Task: estimate the revPBE result for a sheet of 2H-tungsten telluride (1 ML).
Answer: electron effective mass 0.32 m₀

Q: What does LDA give for a sheet of monoclinic ordered MoS1.5Se0.5 [Pm, #6] (number of layers: 2) (remark: doubtful)?
A: The electron effective mass is 0.63 m₀.

Task: estimate the rev-vdW-DF2 result for a sheet of orthorhombic ordered W0.5Mo0.5O3 [Pmc2_1, #26] (1 ML).
Answer: electron effective mass 0.50 m₀

Task: estimate the r²SCAN+D4 result for a sheet of rhombohedral magnesium thioaluminate [R-3m, #166] (1 ML).
Answer: electron effective mass 0.35 m₀

Task: estimate the r2SCAN result for Cs4HfZrBr12 [R-3m] (remark: doubtful).
Answer: electron effective mass 2.02 m₀

Q: What does optB88-vdW give for hexagonal Al2GaB3N3As3 [P-62m, #189]?
A: The electron effective mass is 0.28 m₀.

Q: What does r2SCAN give for rhombohedral GaAlAsSb [R3m, #160] (remark: doubtful)?
A: The electron effective mass is 0.22 m₀.

Q: What does PBE give for tetragonal Ba4F4I3Cl [I4mm, #107]?
A: The electron effective mass is 0.55 m₀.

Q: What does PBE+D3(BJ) give for monoclinic Hf3ZrN4Cl4 [Cm, #8]?
A: The electron effective mass is 0.94 m₀.

Task: estimate the PBEsol result for monoclinic Na2TaNbO6 [C2, #5] (remark: doubtful).
Answer: electron effective mass 2.29 m₀

Q: What does PBE+D3(BJ) give for Bi2Te3 [R-3m] (remark: doubtful: the gap is so narrow that the bands may be inverted)?
A: The electron effective mass is 0.09 m₀.
As measured, it has an electron mass of 0.58 m_e (tetradymite, density-of-states).

Task: estimate the PBEsol result for AgInGe2O6 [R-3].
Answer: electron effective mass 0.30 m₀

Q: What does PBE give for trigonal HfTiSi2C4 [P3m1, #156]?
A: The electron effective mass is 0.59 m₀.

Q: What does LDA give for monoclinic Zn4TeS2Se [Pm, #6]?
A: The electron effective mass is 0.13 m₀.

Task: estimate the r2SCAN result for triclinic Ga4Al2AsP5 [P1, #1] (remark: doubtful).
Answer: electron effective mass 0.33 m₀

Q: What does r2SCAN give for orthorhombic NaLiAl2O4 [C222_1, #20]?
A: The electron effective mass is 0.47 m₀.

Q: What does optB88-vdW give for rhombohedral ordered GaP0.2As0.8 [R3m, #160]?
A: The electron effective mass is 0.04 m₀.

Task: estimate the r²SCAN+rVV10 result for a sheet of monoclinic SnGeSeTe [Pm, #6] (1 ML) (remark: doubtful).
Answer: electron effective mass 0.21 m₀

Task: estimate the r²SCAN+D3(BJ) result for monoclinic Hf2ZrS2Se4 [Cm, #8] (remark: doubtful).
Answer: electron effective mass 0.56 m₀

Q: What does LDA give for a sheet of AgP2SbSe6 [C2] (1 layer) (remark: doubtful)?
A: The electron effective mass is 0.19 m₀.

Task: estimate the PBEsol result for orthorhombic In2Al5GaAs8 [Imm2, #44].
Answer: electron effective mass 0.09 m₀

Q: What does r2SCAN give for a sheet of Cr2I3Br3 (remark: doubtful)?
A: The electron effective mass is 6.52 m₀.

Task: estimate the PBEsol result for a sheet of Hf2SnS5O.
Answer: electron effective mass 0.39 m₀

Q: What does PBEsol+D3 give for a sheet of monoclinic ordered SnS0.5Se1.5 [Cm, #8] (number of layers: 2) (remark: doubtful)?
A: The electron effective mass is 0.31 m₀.

Task: estimate the SCAN result for a sheet of BiSb3Se4Te2 [Pm] (2 layers).
Answer: electron effective mass 0.11 m₀

Q: What does BLYP give for cubic CsRbPtI6 [F-43m, #216]?
A: The electron effective mass is 0.40 m₀.

Q: What does PBEsol give for In4GaP5 [Imm2]?
A: The electron effective mass is 0.06 m₀.

Task: estimate the PBE result for orthorhombic ordered ZnSe0.6Te0.4 [Imm2, #44].
Answer: electron effective mass 0.08 m₀

Task: estimate the PBEsol result for triclinic Sn2GeSiO8 [P-1, #2].
Answer: electron effective mass 0.24 m₀

Q: What does rev-vdW-DF2 give for a sheet of rhombohedral germanium monoselenide [R3m, #160] (number of layers: 2)?
A: The electron effective mass is 0.32 m₀.

Task: estimate the LDA result for tetragonal MgBiSbO6 [P4_2nm, #102] (remark: doubtful: the gap is so narrow that the bands may be inverted).
Answer: electron effective mass 0.20 m₀

Q: What does PBEsol give for monoclinic ZnCdV2O7 [C2, #5]?
A: The electron effective mass is 1.87 m₀.